First-principles data

Compound  Space group  Case  Functional  Result  experimental value
ordered PbS0.25Te0.75  #12  -  DFT-r2SCAN  a-axis lattice constant 14.99 Å; unit-cell parameter b 4.523 Å; lattice constant c 7.816 Å; crystallographic density Dx 7.910 g/cm3; average nearest-neighbor distance 3.125 Å; interaxial angle β in the conventional cell 99.92 °  -
ordered Mg0.5Zn0.5O  #8  -  DFT-PBEsol  theoretical largest energy gap near the Fermi level 1.760 eV; theoretical energy of the lowest unoccupied state relative to the highest occupied state 1.760 eV  Mg0.5Zn0.5O (alloy): band gap = 4.5 eV (film)
Ag2ZnSiO4  #7  Se_Zn defect, 1 in 4  DFT-r2SCAN  theoretical largest energy gap near the Fermi level 1.039 eV; theoretical energy of the lowest unoccupied state relative to the highest occupied state 1.039 eV  -
In6Te2Se3S  #156  -  HSE06+D3(BJ)  theoretical largest energy gap near the Fermi level 0.923 eV; theoretical energy of the lowest unoccupied state relative to the highest occupied state 0.923 eV  -